{"compound": "monoclinic As4O4SeTe", "space_group": "C2/m", "method": "DFT (PBE)", "formation energy [eV per atom]": -0.53}
{"compound": "GaSbSe2Te", "system": "2D form", "method": "HSE06@PBE", "calculated band gap [eV]": 0.44}
{"compound": "CsCl-type PdAl", "experiment": "PdAl (phase not stated): formation enthalpy = -180 kJ/mol", "method": "DFT (PBE)", "formation energy [eV per atom]": -0.82}
{"compound": "B2 TiCu", "experiment": "TiCu (amorphous): Poisson's ratio = 0.36 (293 K); TiCu (amorphous): Young's modulus = 98.1 GPa", "method": "PET-OMAD-S (machine-learned potential)", "shear modulus (Hill average) [GPa]": 19.88, "Young's modulus (Hill average) [GPa]": 56.75, "elastic constant C11 [GPa]": 131.3, "elastic constant C12 [GPa]": 130.3, "elastic constant C44 [GPa]": 64.06, "Poisson's ratio (Hill average)": 0.428}
{"compound": "GeBi2Te4", "system": "2D form, uniaxially strained in-plane by -0.8%, normal to a shortest lattice vector", "method": "HSE06@PBE", "remark": "doubtful: the k-points may have missed a band edge, or a crossing of bands", "calculated band gap [eV]": 1.40}
{"compound": "hexagonal TaCu", "space_group": "P-6m2", "method": "DFT (LDA)", "volume [Å³ per atom]": 14.5}
{"compound": "NiAg", "space_group": "R-3m", "method": "DFT (r2SCAN)", "remark": "doubtful: it includes the strain energy of another functional's geometry", "energy relative to the Cmmm structure [meV/atom]": -41.40}
{"compound": "monoclinic ordered Ga0.75Al0.25N", "space_group": "Pm", "system": "-2% biaxial strain parallel to (001)", "method": "PET-OMAD-S (machine-learned potential)", "volume [Å³ per atom]": 10.9}